Simulation summary

optB86b-vdW gives a parallel bilayer of BN midway between Ab Bc and Ab Ca stacking (under a vertical pressure of 1 GPa, sites lettered from the bottom, anions in capitals) (remark: not checked against measurements; sensitive to the choice of valence shells) an energy (enthalpy) relative to Ab Bc stacking of 5.70 meV per unit cell and a spacing of the atomic planes bounding the van der Waals gap of 3.220 angstrom.